First-principles data

* a-P$_{0.7}$Hf$_{0.3}$O$_{2.35}$/GaN heterojunction: DFT (r2SCAN) (remark: a learned potential made the glass) density of the insulating layer 3.31 g/cc, optical dielectric constant of the insulator 2.28
* a-Si$_{0.8}$Al$_{0.2}$O$_{1.9}$/4H-SiC heterojunction: DFT (r2SCAN) (remark: a learned potential made the glass) density of the insulating layer 2.26 g/cc, optical dielectric constant of the insulator 2.17
* a-Al$_{0.5}$Y$_{0.5}$O$_{1.09}$N$_{0.27}$/4H-SiC heterojunction: DFT (r2SCAN) (remark: a learned potential made the glass) density of the insulating layer 4.07 g/cc, optical dielectric constant of the insulator 3.61